* ZnInGaO₄ (IGZO) (R3m), iron substituting for zinc, ordered structure, charge state +1, 5 unpaired electrons, phonon-carrier scattering neglected, defect concentration 1×10²⁰ cm⁻³, T = 300 K, RTA: HSE06 (partly with r²SCAN force constants) + T-matrix and Boltzmann transport (remark: the same calculation in r2SCAN missed its lab check on dopants that give free carriers; the defect's scattering is probably a little low; leaves out scattering by the defect's spin or reorientation; the real, disordered material conducts heat much less well) phonon mean-free-path threshold below which 50% of heat conduction occurs 160 nm